DFT results

With PBE, we obtain for trigonal BeCdSeTe in No. 156 (remark: without LO-TO splitting) a highest Γ-point phonon frequency of 451 cm-1.
Calculations on ZB GaAs (biaxially strained by +2% in the (110) plane, cell otherwise fixed) with HSE06@PBE yield a computed Eg^dir of 0.808 eV. Experimentally, unstrained GaAs (sphalerite, F-43m) has a band gap of 1.43 eV (at Γ).